BaMgCu (P-62m, #189)
functional: r²SCAN
electric field gradient (EFG) Vzz at barium nuclei: 4.36 ×10²¹ V/m²
asymmetry parameter of the electric field gradient at Ba: 0.13
size of the Ba NMR quadrupolar coupling CQ: 24.9 MHz
highest NQR transition frequency for Ba: 12.5 MHz
electric field gradient (EFG) Vzz at magnesium nuclei: 0.74 ×10²¹ V/m²
asymmetry parameter of the electric field gradient at Mg: 0.86

La3CoGa3Si2 (P-62m, #189)
functional: r²SCAN
electric field gradient (EFG) Vzz at silicon nuclei: -5.46 ×10²¹ V/m²
asymmetry parameter of the electric field gradient at Si: 0.00

CaNi3AlB (P6/mmm, #191)
functional: r²SCAN
electric field gradient (EFG) Vzz at nickel nuclei: 1.19 ×10²¹ V/m²
asymmetry parameter of the electric field gradient at Ni: 0.88
size of the Ni NMR quadrupolar coupling CQ: 4.66 MHz
highest NQR transition frequency for Ni: 2.61 MHz
electric field gradient (EFG) Vzz at aluminum nuclei: -2.56 ×10²¹ V/m²
asymmetry parameter of the electric field gradient at Al: 0.00

Hf3In3Al2 (P-62m, #189)
functional: r²SCAN
electric field gradient (EFG) Vzz at hafnium nuclei: -31.2 ×10²¹ V/m²
asymmetry parameter of the electric field gradient at Hf: 0.24
size of the Hf NMR quadrupolar coupling CQ: 2545 MHz
highest NQR transition frequency for Hf: 542 MHz
electric field gradient (EFG) Vzz at indium nuclei: -7.73 ×10²¹ V/m²
asymmetry parameter of the electric field gradient at In: 0.43

C4H6Cl4N2Te (P-1, #2)
functional: r²SCAN+rVV10
electric field gradient (EFG) Vzz at tellurium nuclei: 18.9 ×10²¹ V/m²
asymmetry parameter of the electric field gradient at Te: 0.60

Ba2LuCu3O7 (Pmmm)
functional: r²SCAN
electric field gradient (EFG) Vzz at barium nuclei: 11.0 ×10²¹ V/m²
asymmetry parameter of the electric field gradient at Ba: 0.88
size of the Ba NMR quadrupolar coupling CQ: 62.8 MHz
highest NQR transition frequency for Ba: 35.2 MHz
electric field gradient (EFG) Vzz at lutetium nuclei: 3.44 ×10²¹ V/m²
asymmetry parameter of the electric field gradient at Lu: 0.52

Y2FeIn8 (P4/mmm)
functional: r²SCAN
electric field gradient (EFG) Vzz at yttrium nuclei: -0.13 ×10²¹ V/m²
asymmetry parameter of the electric field gradient at Y: 0.00

Ba2SrAg3Bi4 (P-4m2, #115)
functional: r²SCAN+rVV10
electric field gradient (EFG) Vzz at barium nuclei: 3.51 ×10²¹ V/m²
asymmetry parameter of the electric field gradient at Ba: 0.51
size of the Ba NMR quadrupolar coupling CQ: 20.0 MHz
highest NQR transition frequency for Ba: 10.4 MHz
electric field gradient (EFG) Vzz at strontium nuclei: -1.92 ×10²¹ V/m²
asymmetry parameter of the electric field gradient at Sr: 0.00

RhPt3 (I4/mmm, #139)
functional: r²SCAN
electric field gradient (EFG) Vzz at rhodium nuclei: 0.21 ×10²¹ V/m²
asymmetry parameter of the electric field gradient at Rh: 0.00

TlMnZrTe3 (Cmcm, #63)
functional: r²SCAN+rVV10
electric field gradient (EFG) Vzz at thallium nuclei: 3.28 ×10²¹ V/m²
asymmetry parameter of the electric field gradient at Tl: 0.17
electric field gradient (EFG) Vzz at manganese nuclei: -2.67 ×10²¹ V/m²
asymmetry parameter of the electric field gradient at Mn: 0.54
size of the Mn NMR quadrupolar coupling CQ: 21.3 MHz
highest NQR transition frequency for Mn: 6.09 MHz

BaNi2Si (Pmmn, #59)
functional: r²SCAN
electric field gradient (EFG) Vzz at barium nuclei: -20.7 ×10²¹ V/m²
asymmetry parameter of the electric field gradient at Ba: 0.16
size of the Ba NMR quadrupolar coupling CQ: 118 MHz
highest NQR transition frequency for Ba: 59.2 MHz
electric field gradient (EFG) Vzz at nickel nuclei: 5.76 ×10²¹ V/m²
asymmetry parameter of the electric field gradient at Ni: 0.23

C22H24Cd2N6O14 (P-1, #2)
functional: r²SCAN+rVV10
electric field gradient (EFG) Vzz at cadmium nuclei: -6.23 ×10²¹ V/m²
asymmetry parameter of the electric field gradient at Cd: 0.12

Sc8Ga2Si (C2/m, #12)
functional: r²SCAN
electric field gradient (EFG) Vzz at gallium nuclei: 4.54 ×10²¹ V/m²
asymmetry parameter of the electric field gradient at Ga: 0.15
size of the Ga NMR quadrupolar coupling CQ: 18.8 MHz
highest NQR transition frequency for Ga: 9.43 MHz
electric field gradient (EFG) Vzz at silicon nuclei: 1.16 ×10²¹ V/m²
asymmetry parameter of the electric field gradient at Si: 0.93

CaIr3Si7 (R-3c, #167)
functional: r²SCAN
electric field gradient (EFG) Vzz at calcium nuclei: 1.84 ×10²¹ V/m²
asymmetry parameter of the electric field gradient at Ca: 0.00
size of the Ca NMR quadrupolar coupling CQ: 1.82 MHz
highest NQR transition frequency for Ca: 0.389 MHz

La2ScAl (P21/m)
functional: r²SCAN
electric field gradient (EFG) Vzz at scandium nuclei: -1.46 ×10²¹ V/m²
asymmetry parameter of the electric field gradient at Sc: 0.09
size of the Sc NMR quadrupolar coupling CQ: 7.77 MHz
highest NQR transition frequency for Sc: 1.66 MHz
electric field gradient (EFG) Vzz at aluminum nuclei: 0.62 ×10²¹ V/m²
asymmetry parameter of the electric field gradient at Al: 0.65

MgPd5Au2 (I4/mmm)
functional: r²SCAN
electric field gradient (EFG) Vzz at magnesium nuclei: -0.08 ×10²¹ V/m²
asymmetry parameter of the electric field gradient at Mg: 0.00
size of the Mg NMR quadrupolar coupling CQ: 0.404 MHz
highest NQR transition frequency for Mg: 0.121 MHz

cobaltarthurite (CoFe2(AsO4)2(OH)2·4H2O)
functional: r²SCAN+U
electric field gradient (EFG) Vzz at arsenic nuclei: -5.73 ×10²¹ V/m²
asymmetry parameter of the electric field gradient at As: 0.87
size of the As NMR quadrupolar coupling CQ: 43.1 MHz
highest NQR transition frequency for As: 24.1 MHz

Sr2Pt3AuAl4 (P-4m2, #115)
functional: r²SCAN
electric field gradient (EFG) Vzz at strontium nuclei: 2.10 ×10²¹ V/m²
asymmetry parameter of the electric field gradient at Sr: 0.18
size of the Sr NMR quadrupolar coupling CQ: 15.5 MHz
highest NQR transition frequency for Sr: 2.58 MHz

LaRhSn5 (P4/mmm, #123)
functional: r²SCAN
electric field gradient (EFG) Vzz at lanthanum nuclei: 3.26 ×10²¹ V/m²
asymmetry parameter of the electric field gradient at La: 0.00
size of the La NMR quadrupolar coupling CQ: 16.2 MHz
highest NQR transition frequency for La: 3.48 MHz

KNiP3O9 (R3)
functional: r²SCAN+U
electric field gradient (EFG) Vzz at potassium nuclei: -2.78 ×10²¹ V/m²
asymmetry parameter of the electric field gradient at K: 0.00
size of the K NMR quadrupolar coupling CQ: 4.06 MHz
highest NQR transition frequency for K: 2.03 MHz
electric field gradient (EFG) Vzz at nickel nuclei: 0.14 ×10²¹ V/m²
asymmetry parameter of the electric field gradient at Ni: 0.00

Ca3(PO4)2 (R-3m)
functional: r²SCAN
electric field gradient (EFG) Vzz at phosphorus nuclei: -0.88 ×10²¹ V/m²
asymmetry parameter of the electric field gradient at P: 0.00

Fr2YCuBr6 (Fm-3m, #225)
functional: r²SCAN+rVV10
electric field gradient (EFG) Vzz at francium nuclei: 0.00 ×10²¹ V/m²
electric field gradient (EFG) Vzz at yttrium nuclei: 0.00 ×10²¹ V/m²
electric field gradient (EFG) Vzz at copper nuclei: 0.00 ×10²¹ V/m²
electric field gradient (EFG) Vzz at bromine nuclei: 15.4 ×10²¹ V/m²
asymmetry parameter of the electric field gradient at Br: 0.00
size of the Br NMR quadrupolar coupling CQ: 115 MHz

Ti3TaTe8 (R-3m, #166)
functional: r²SCAN+rVV10
electric field gradient (EFG) Vzz at titanium nuclei: -3.39 ×10²¹ V/m²
asymmetry parameter of the electric field gradient at Ti: 0.21
size of the Ti NMR quadrupolar coupling CQ: 20.3 MHz
highest NQR transition frequency for Ti: 4.32 MHz
electric field gradient (EFG) Vzz at tantalum nuclei: -16.9 ×10²¹ V/m²
asymmetry parameter of the electric field gradient at Ta: 0.00

BaNiAl (P213, #198)
functional: r²SCAN
electric field gradient (EFG) Vzz at barium nuclei: -1.72 ×10²¹ V/m²
asymmetry parameter of the electric field gradient at Ba: 0.00
size of the Ba NMR quadrupolar coupling CQ: 9.79 MHz
highest NQR transition frequency for Ba: 4.90 MHz
electric field gradient (EFG) Vzz at nickel nuclei: 4.00 ×10²¹ V/m²
asymmetry parameter of the electric field gradient at Ni: 0.00